Simulation summary

When the band of the bend of SiH bonded to three Si (4 modes per cell) at the reacting site after the step N-H* + MoO2Cl2 → N-MoO2Cl* + HCl on NH2/H-terminated Si(100)-(2×1) (one of each per dimer, all NH2 on the same side of the dimer row) (1.2 nm² supercell) is calculated with PBEsol (remark: not checked against measurements; the product may have lower forms), the infrared intensity per cell for polarization perpendicular to the surface is 1.6 km/mol.
When the band of the Si-O stretch of OH bonded to Hf and Si (mixed with the bend of OH bonded to Si; one mode per cell) at the reacting site after the step O-H* + HfCl4 → O-HfCl3* + HCl on amorphous SiO2 with 4.1 OH per nm² (1.5 nm² cell) is calculated with r²SCAN+rVV10 (remark: not checked against measurements; one small patch, and a learned potential made the glass; the product may have lower forms), the infrared intensity per cell for polarization perpendicular to the surface is 11 km/mol.